DFT results

Compound  System  Functional  Remark  Result
thermal ALD of NiAl on Al/Ni-terminated NiAl(110) from Ni(EtCp)2, then AlH3(N(CH3)3)  doses: 10 Pa for 2 s then 100 Pa for 10 s, with 5 s purges  a mean-field microkinetic model on r2SCAN+rVV10//rev-vdW-DF2 (worse than guessing on published processes)  this model missed its lab check; growth from the precursor alone may be false; the model has no sink for the precursor's carbon, so any that stays limits growth; the cycles deposit an excess of the co-reactant's metal, with solid AlN favoured; the co-reactant alone keeps depositing its own metal  net Al growth per cycle (100 °C) 1.2 atoms/nm²; net Ni growth per cycle (100 °C) 0.00 atoms/nm²
thermal ALD of CuAl2 on Al-terminated θ-CuAl2(001) from Cu(P(CH3)3)(acac), then Al(CH3CH(CH2)CH3)3  doses: 10 Pa for 2 s then 100 Pa for 10 s, with 5 s purges, acac: acetylacetonate  a mean-field microkinetic model on r2SCAN+rVV10//rev-vdW-DF2 (worse than guessing on published processes)  this model missed its lab check; the precursor already loosens a ligand as it lands; the model has no sink for the precursor's carbon, so any that stays limits growth; saturation is unsure, as dense layers rebuild the surface; no growth of CuAl2, with solid Al2O3 favoured; that may be false, as this functional puts deposition too far uphill; the co-reactant alone keeps depositing its own metal  net Al growth per cycle (100 °C) 0.00 atoms/nm²; net Cu growth per cycle (100 °C) 0.00 atoms/nm²; net Al growth per cycle (200 °C) 0.00 atoms/nm²; net Cu growth per cycle (200 °C) 0.00 atoms/nm²; net Al growth per cycle (300 °C) 0.00 atoms/nm²; net Cu growth per cycle (300 °C) 0.00 atoms/nm²
thermal ALD of TiAl on Al-terminated γ-TiAl(110) from Ti(N(CH3)2)2Cl2, then AlH(CH3)2  doses: 10 Pa for 2 s then 100 Pa for 10 s, with 5 s purges  a mean-field microkinetic model on RPBE//rev-vdW-DF2 (worse than guessing on published processes)  this model missed its lab check; growth from the precursor alone may be false; the model has no sink for the precursor's carbon, so any that stays limits growth; some by-products' volatility is assumed; saturation is unsure, as dense layers rebuild the surface; the cycles deposit an excess of the co-reactant's metal, with solid C favoured; the co-reactant alone keeps depositing its own metal  net Al growth per cycle (300 °C) 3.8 atoms/nm²; net Ti growth per cycle (300 °C) 0.00 atoms/nm²; net Al growth per cycle (400 °C) 500 atoms/nm²; net Ti growth per cycle (400 °C) 0.00 atoms/nm²
thermal ALD of RuAl on Al-terminated RuAl(100) from Ru(dmbd)(CO)3, then Al(CH3)3, then H2  doses: 10 Pa for 2 s then 100 Pa for 10 s then 100 Pa for 10 s, with 5 s purges, dmbd: 2,3-dimethylbutadiene  a mean-field microkinetic model on RPBE//rev-vdW-DF2 (worse than guessing on published processes)  this model missed its lab check; growth from the precursor alone may be false; the model has no sink for the precursor's carbon, so any that stays limits growth; no growth of RuAl, with solid C favoured; that may be false, as this functional puts deposition too far uphill; not yet steady  net Al growth per cycle (200 °C) 0.00 atoms/nm²; net Ru growth per cycle (200 °C) 0.00 atoms/nm²